Relaxed structures from a DFT study of CoAl (Pm-3m); in compression along [110]

They can include metastable forms, forms that only their symmetry keeps from distorting, and reference structures, such as a clean host or a free molecule. Many lattices were held, and may come from another functional.

The crystal (CoAl), relaxed in r2SCAN with its compressive strain held at 0.8% and its other strains free:
{"group": "Cmmm", "cell": {"a": 3.956, "b": 3.99, "c": 2.828}, "sites": [["Al", "2c", 0, 0.5, 0.5], ["Co", "2a", 0, 0, 0]]}

The crystal (CoAl), relaxed in r2SCAN with its compressive strain held at 2% and its other strains free:
{"group": "Cmmm", "cell": {"a": 3.908, "b": 3.993, "c": 2.842}, "sites": [["Al", "2c", 0, 0.5, 0.5], ["Co", "2a", 0, 0, 0]]}

The crystal (CoAl), relaxed in r2SCAN with its compressive strain held at 4% and its other strains free:
{"group": "Cmmm", "cell": {"a": 3.828, "b": 3.996, "c": 2.871}, "sites": [["Al", "2c", 0, 0.5, 0.5], ["Co", "2a", 0, 0, 0]]}

The crystal (CoAl), relaxed in r2SCAN with its compressive strain held at 6% and its other strains free:
{"group": "Cmmm", "cell": {"a": 3.748, "b": 3.996, "c": 2.912}, "sites": [["Al", "2c", 0, 0.5, 0.5], ["Co", "2a", 0, 0, 0]]}

The crystal (CoAl), relaxed in r2SCAN with its compressive strain held at 8% and its other strains free:
{"group": "Cmmm", "cell": {"a": 3.669, "b": 3.994, "c": 2.962}, "sites": [["Al", "2c", 0, 0.5, 0.5], ["Co", "2a", 0, 0, 0]]}

The crystal (CoAl), relaxed in r2SCAN with its compressive strain held at 10% and its other strains free:
{"group": "Cmmm", "cell": {"a": 3.589, "b": 3.997, "c": 3.017}, "sites": [["Al", "2c", 0, 0.5, 0.5], ["Co", "2a", 0, 0, 0]]}

The crystal (CoAl), relaxed in r2SCAN with its compressive strain held at 14% and its other strains free:
{"group": "Cmmm", "cell": {"a": 3.429, "b": 4.004, "c": 3.19}, "sites": [["Al", "2c", 0, 0.5, 0.5], ["Co", "2a", 0, 0, 0]]}

The crystal (CoAl), relaxed in r2SCAN with its compressive strain held at 13% and its other strains free:
{"group": "Cmmm", "cell": {"a": 3.469, "b": 3.998, "c": 3.143}, "sites": [["Al", "2c", 0, 0.5, 0.5], ["Co", "2a", 0, 0, 0]]}

The crystal (CoAl), relaxed in r2SCAN with its compressive strain held at 12% and its other strains free:
{"group": "Cmmm", "cell": {"a": 3.509, "b": 3.998, "c": 3.097}, "sites": [["Al", "2c", 0, 0.5, 0.5], ["Co", "2a", 0, 0, 0]]}

The crystal (CoAl), relaxed in PBEsol with its compressive strain held at 0.8% and its other strains free:
{"group": "Cmmm", "cell": {"a": 3.962, "b": 3.994, "c": 2.835}, "sites": [["Al", "2c", 0, 0.5, 0.5], ["Co", "2a", 0, 0, 0]]}

The crystal (CoAl), relaxed in PBEsol with its compressive strain held at 2% and its other strains free:
{"group": "Cmmm", "cell": {"a": 3.914, "b": 3.994, "c": 2.854}, "sites": [["Al", "2c", 0, 0.5, 0.5], ["Co", "2a", 0, 0, 0]]}

The crystal (CoAl), relaxed in PBEsol with its compressive strain held at 4% and its other strains free:
{"group": "Cmmm", "cell": {"a": 3.834, "b": 3.992, "c": 2.892}, "sites": [["Al", "2c", 0, 0.5, 0.5], ["Co", "2a", 0, 0, 0]]}

The crystal (CoAl), relaxed in PBEsol with its compressive strain held at 6% and its other strains free:
{"group": "Cmmm", "cell": {"a": 3.754, "b": 3.989, "c": 2.938}, "sites": [["Al", "2c", 0, 0.5, 0.5], ["Co", "2a", 0, 0, 0]]}

The crystal (CoAl), relaxed in PBEsol with its compressive strain held at 8% and its other strains free:
{"group": "Cmmm", "cell": {"a": 3.674, "b": 3.985, "c": 2.992}, "sites": [["Al", "2c", 0, 0.5, 0.5], ["Co", "2a", 0, 0, 0]]}

The crystal (CoAl), relaxed in PBEsol with its compressive strain held at 10% and its other strains free:
{"group": "Cmmm", "cell": {"a": 3.594, "b": 3.985, "c": 3.055}, "sites": [["Al", "2c", 0, 0.5, 0.5], ["Co", "2a", 0, 0, 0]]}

The crystal (CoAl), relaxed in PBEsol with its compressive strain held at 14% and its other strains free:
{"group": "Cmmm", "cell": {"a": 3.435, "b": 3.986, "c": 3.234}, "sites": [["Al", "2c", 0, 0.5, 0.5], ["Co", "2a", 0, 0, 0]]}

The crystal (CoAl), relaxed in PBEsol with its compressive strain held at 13% and its other strains free:
{"group": "Cmmm", "cell": {"a": 3.475, "b": 3.985, "c": 3.183}, "sites": [["Al", "2c", 0, 0.5, 0.5], ["Co", "2a", 0, 0, 0]]}

The crystal (CoAl), relaxed in PBEsol with its compressive strain held at 12% and its other strains free:
{"group": "Cmmm", "cell": {"a": 3.515, "b": 3.985, "c": 3.137}, "sites": [["Al", "2c", 0, 0.5, 0.5], ["Co", "2a", 0, 0, 0]]}

The crystal (CoAl), relaxed in RPBE with its compressive strain held at 0.8% and its other strains free:
{"group": "Cmmm", "cell": {"a": 4.031, "b": 4.063, "c": 2.884}, "sites": [["Al", "2c", 0, 0.5, 0.5], ["Co", "2a", 0, 0, 0]]}

The crystal (CoAl), relaxed in RPBE with its compressive strain held at 2% and its other strains free:
{"group": "Cmmm", "cell": {"a": 3.982, "b": 4.062, "c": 2.904}, "sites": [["Al", "2c", 0, 0.5, 0.5], ["Co", "2a", 0, 0, 0]]}

The crystal (CoAl), relaxed in RPBE with its compressive strain held at 4% and its other strains free:
{"group": "Cmmm", "cell": {"a": 3.901, "b": 4.059, "c": 2.943}, "sites": [["Al", "2c", 0, 0.5, 0.5], ["Co", "2a", 0, 0, 0]]}

The crystal (CoAl), relaxed in RPBE with its compressive strain held at 6% and its other strains free:
{"group": "Cmmm", "cell": {"a": 3.819, "b": 4.056, "c": 2.989}, "sites": [["Al", "2c", 0, 0.5, 0.5], ["Co", "2a", 0, 0, 0]]}

The crystal (CoAl), relaxed in RPBE with its compressive strain held at 8% and its other strains free:
{"group": "Cmmm", "cell": {"a": 3.738, "b": 4.052, "c": 3.044}, "sites": [["Al", "2c", 0, 0.5, 0.5], ["Co", "2a", 0, 0, 0]]}

The crystal (CoAl), relaxed in RPBE with its compressive strain held at 10% and its other strains free:
{"group": "Cmmm", "cell": {"a": 3.657, "b": 4.051, "c": 3.111}, "sites": [["Al", "2c", 0, 0.5, 0.5], ["Co", "2a", 0, 0, 0]]}

The crystal (CoAl), relaxed in RPBE with its compressive strain held at 14% and its other strains free:
{"group": "Cmmm", "cell": {"a": 3.494, "b": 4.053, "c": 3.286}, "sites": [["Al", "2c", 0, 0.5, 0.5], ["Co", "2a", 0, 0, 0]]}

The crystal (CoAl), relaxed in RPBE with its compressive strain held at 13% and its other strains free:
{"group": "Cmmm", "cell": {"a": 3.535, "b": 4.052, "c": 3.238}, "sites": [["Al", "2c", 0, 0.5, 0.5], ["Co", "2a", 0, 0, 0]]}

The crystal (CoAl), relaxed in RPBE with its compressive strain held at 12% and its other strains free:
{"group": "Cmmm", "cell": {"a": 3.576, "b": 4.051, "c": 3.193}, "sites": [["Al", "2c", 0, 0.5, 0.5], ["Co", "2a", 0, 0, 0]]}
